Computed values

Compound, Symmetry, Theory, Result
TlCaNaSi, #216, rev-vdW-DF2, shear modulus (Hill average) 22.71 GPa; Young's modulus (Hill average) 56.38 GPa; elastic constant C11 66.08 GPa; elastic constant C12 21.40 GPa; elastic constant C44 22.97 GPa; Poisson's ratio (Hill average) 0.241
BaMg2GaO4F, I4/mcm, HSE06 hybrid DFT, formation energy -2.55 eV per atom